DFT results

compound & case & functional & remark & effective correlation energy U (charge +1) [eV] & effective correlation energy U (charge 0) [eV] & effective correlation energy U (charge -1) [eV] \\
\hline
a C vacancy near the interface of SiO2 on 4H-SiC(11-20) & 6.9 Å into the 4H-SiC from interface 1, at a site bonded to 4 Si & TASK & one site in one model; the same calculation in HSE06 missed its lab check & 0.04 & 1.27 & -0.28 \\